DFT results

MgHgSe2 (R3m), +2% biaxial strain in the (10-10) plane by PET-OMat-S (machine-learned potential) -> mean atomic volume 29 Å^3/atom
GeSi9 (R3m), -1% uniaxial strain along [1-100] by SevenNet-0 (machine-learned potential) -> mean atomic volume 21 Å^3/atom
CoAgCu (Imm2), at 1.5 GPa by DFT (PBEsol) -> mean atomic volume 13 Å^3/atom
MoPdGe (P-62m) by PET-OMAD-S (machine-learned potential) -> mean atomic volume 15 Å^3/atom